First-principles data

compound & symmetry & method & min. optical phonon freq. at Γ (imag. as negative) [cm⁻¹] \\
\hline
hexagonal Y$_{3}$AuAl$_{3}$Si$_{2}$ & P$\bar{6}$2m & SevenNet-l3i5 (machine-learned potential) & 73.10 \\